Al2 O1 Sc6 [Fm-3m], N_O center, 1 in 4 / HSE06 / substitutional energy: 1.74 eV
Ir1 Mg4 Zn1 [I4/m], Au_Ir center, 1 in 10 / PET-OMAD-S (machine-learned potential) / substitutional energy: -0.13 eV
SrNiSn3 [I4mm], Zr substituting for Sr, 1 in 5 / r²SCAN / substitutional energy: 2.29 eV
InFeF3 [Pm-3m], Rh substituting for Fe, 1 in 7 / PBEsol (remark: doubtful) / substitutional energy: 1.75 eV
Mg3IrO6 [R-3], Pt substituting for Ir (site 2 of 2), 1 in 4 / r²SCAN (remark: not the ground state; doubtful: two programs disagree under PBEsol) / substitutional energy: 1.81 eV
rock-salt TiC [Fm-3m], Ce substituting for Ti, 1 in 16 / LDA (remark: doubtful: it includes the strain energy of another functional's geometry) / substitutional energy: 4.69 eV
Al8 Ca1 Sr3 [R3m], K_Sr center (next to 12 Al, 3 Ca and 1 Sr), 1 in 12 / PBEsol (remark: doubtful) / substitutional energy: 1.42 eV
Sr2GeAsSb [P-1], Au substituting for Ge, 1 in 6 / vdW-DF2 (remark: doubtful: it includes the strain energy of another functional's geometry) / substitutional energy: -0.61 eV